Calculated properties

According to DFT-r2SCAN, Al substituting for Ga (site 2 of 3) in tetragonal Y2IrPd3Ga4 (space group P-4m2, no. 115) (1 out of 12) has an electronic density of states near the Fermi level (within about 0.4 eV) of 0.518 states/eV per atom. At the MS0 level, a neutral Mg vacancy in MgTiPd (space group P4/nmm) (54-atom cell) shows an electronic density of states near the Fermi level (within about 0.4 eV) of 0.558 states/eV per atom. At the r2SCAN-L level, a neutral vacancy on the Au sublattice (next to 1 Ag, 5 Au, 3 In and 1 Sb) in monoclinic Au6AgIn2Sb (space group Cm, no. 8) (30-atom host supercell) shows an electronic density of states near the Fermi level (within about 0.4 eV) of 0.325 states/eV per atom. According to DFT-HSE06, neutral antisite Hf on the Ti sublattice in hexagonal ordered Hf0.5Ti0.5N (space group P6_3/mmc, no. 194) (32-atom host supercell) has an electronic density of states near the Fermi level (within about 0.4 eV) of 0.065 states/eV per atom. At the DFT-PBEsol level, a neutral vacancy on the Pt sublattice in tetragonal TiFePt2 (space group P4/mmm, no. 123) (32-atom host supercell) (remark: doubtful) shows an electronic density of states near the Fermi level (within about 0.4 eV) of 0.601 states/eV per atom, a spin polarization near the Fermi level of -71.08 %, a total spin magnetic moment of the cell of 14.93 Bohr magnetons and a largest on-site spin moment of 2.338 Bohr magnetons. According to DFT-r2SCAN, Pb substituting for Mn in B2 NiMn (space group Pm-3m, no. 221) (1 out of 16) has an electronic density of states near the Fermi level (within about 0.4 eV) of 0.516 states/eV per atom, a spin polarization near the Fermi level of -41.52 %, a total spin magnetic moment of the cell of 72.17 Bohr magnetons and a largest on-site spin moment of 3.906 Bohr magnetons. At the DFT-r2SCAN level, MgGa (space group P-1) shows an electronic density of states near the Fermi level (within about 0.4 eV) of 0.287 states/eV per atom. At the SCAN level, D022 VAl3 (space group I4/mmm) shows an electronic density of states near the Fermi level (within about 0.4 eV) of 0.252 states/eV per atom. According to optB88-vdW, WSi7GeC7 (space group Cm) (far pair) has an electronic density of states near the Fermi level (within about 0.4 eV) of 0.198 states/eV per atom. According to HISS, Al substituting for Si (site 1 of 3) in rhombohedral PtNi2Si3 (space group R3m, no. 160) (1 out of 12) has an electronic density of states near the Fermi level (within about 0.4 eV) of 0.288 states/eV per atom. According to HISS, Ba substituting for La in tetragonal LaIrAl6 (space group P4/mmm, no. 123) (1 out of 4) has an electronic density of states near the Fermi level (within about 0.4 eV) of 0.260 states/eV per atom. At the r2SCAN+SOC level, In substituting for Bi in cubic Ba3BiO (space group Pm-3m, no. 221) (1 out of 8) (remark: doubtful) shows an electronic density of states near the Fermi level (within about 0.4 eV) of 0.527 states/eV per atom. At the DFT-HSE06 level, a neutral vacancy on the Mo sublattice (site 1 of 5) in tetragonal WMo14Al (space group P4/mmm, no. 123) (32-atom host supercell) shows an electronic density of states near the Fermi level (within about 0.4 eV) of 0.531 states/eV per atom. According to DFT-PBEsol, Cd substituting for Ga in tetragonal Pt4GaSn (space group P4/mmm, no. 123) (1 out of 4) has an electronic density of states near the Fermi level (within about 0.4 eV) of 0.385 states/eV per atom. According to TPSS, Fe substituting for Rh in cubic V6RhPt (space group Pm-3, no. 200) (1 out of 4) has an electronic density of states near the Fermi level (within about 0.4 eV) of 1.090 states/eV per atom. At the DFT-r2SCAN level, tetragonal ScAl2Si (space group I-4m2, no. 119) shows an electronic density of states near the Fermi level (within about 0.4 eV) of 0.344 states/eV per atom. At the BEEF-vdW level, Cl substituting for S (site 2 of 3) in Sc5GeS5 (space group C2/m) (1 in 20) shows an electronic density of states near the Fermi level (within about 0.4 eV) of 0.270 states/eV per atom. According to DFT-PBEsol, tetragonal Zr4NiSn (space group P4/mcc, no. 124) has an electronic density of states near the Fermi level (within about 0.4 eV) of 1.179 states/eV per atom. At the DFT-PBEsol level, neutral antisite Ge on the Te sublattice (site 2 of 2) in monoclinic La6GeBi2Te3 (space group C2/m, no. 12) (36-atom host supercell) shows an electronic density of states near the Fermi level (within about 0.4 eV) of 0.344 states/eV per atom. According to DFT-PBEsol, Au5Cu4Ga2 (space group C2/m) has an electronic density of states near the Fermi level (within about 0.4 eV) of 0.285 states/eV per atom. At the DFT-HSE06 level, Pb substituting for Bi in Au2SnBi (space group P-6m2) (1 in 8) shows an electronic density of states near the Fermi level (within about 0.4 eV) of 0.364 states/eV per atom. At the DFT-PBEsol level, a neutral Al vacancy (site 3 of 3) in CuAl5 (space group P-6m2) (24-atom cell) shows an electronic density of states near the Fermi level (within about 0.4 eV) of 0.419 states/eV per atom. According to vdW-DF-cx, Hf substituting for Ti in monoclinic TiWAl6 (space group C2/m, no. 12) (1 out of 6) has an electronic density of states near the Fermi level (within about 0.4 eV) of 0.311 states/eV per atom. At the DFT-r2SCAN level, Li substituting for Al (site 1 of 2) in D022 TaAl3 (1 out of 27) shows an electronic density of states near the Fermi level (within about 0.4 eV) of 0.229 states/eV per atom. At the WC level, Fe substituting for vanadium in paramontroseite VO2 (space group Pnma, no. 62) (1 out of 8) shows an electronic density of states near the Fermi level (within about 0.4 eV) of 0.605 states/eV per atom, a spin polarization near the Fermi level of 34.90 %, a total spin magnetic moment of the cell of 9.248 Bohr magnetons and a largest on-site spin moment of 3.374 Bohr magnetons. According to DFT-r2SCAN, neutral antisite Ti on the Zr sublattice (site 1 of 2) in orthorhombic ordered Zr1.5Ti1.5Au (space group Pmm2, no. 25) (32-atom host supercell) has an electronic density of states near the Fermi level (within about 0.4 eV) of 1.010 states/eV per atom. According to r2SCAN+SOC, neutral antisite Ti on the Al sublattice in hexagonal Ti2MoAlC2 (space group P6_3mc, no. 186) (48-atom host supercell) has an electronic density of states near the Fermi level (within about 0.4 eV) of 0.383 states/eV per atom. At the DFT-r2SCAN level, Cd substituting for Zn in orthorhombic ZnNiGaO4 (space group Imma, no. 74) (1 out of 4) shows an electronic density of states near the Fermi level (within about 0.4 eV) of 0.175 states/eV per atom, a spin polarization near the Fermi level of 99.88 %, a total spin magnetic moment of the cell of 4 Bohr magnetons and a largest on-site spin moment of 0.921 Bohr magnetons. At the DFT-r2SCAN level, a neutral S-on-Ta antisite (site 1 of 2) in Ta2MoVS8 (space group Pmm2) (24-atom cell) shows an electronic density of states near the Fermi level (within about 0.4 eV) of 0.298 states/eV per atom, a spin polarization near the Fermi level of -16.14 %, a total spin magnetic moment of the cell of 4.221 Bohr magnetons and a largest on-site spin moment of 1.299 Bohr magnetons. According to DFT-r2SCAN, P substituting for O in tetragonal La3SnO2 (space group I4/mmm, no. 139) (1 out of 10) has an electronic density of states near the Fermi level (within about 0.4 eV) of 0.359 states/eV per atom. At the DFT-PBEsol level, a neutral Mo vacancy (site 1 of 5) in WMo8Pt3 (space group P2/m) (24-atom cell) shows an electronic density of states near the Fermi level (within about 0.4 eV) of 0.887 states/eV per atom. At the r2SCAN+rVV10 level, neutral antisite Sn on the Rh sublattice (site 2 of 2) in tetragonal Sc5Rh4Sn (space group P4/mmm, no. 123) (40-atom host supercell) shows an electronic density of states near the Fermi level (within about 0.4 eV) of 0.444 states/eV per atom.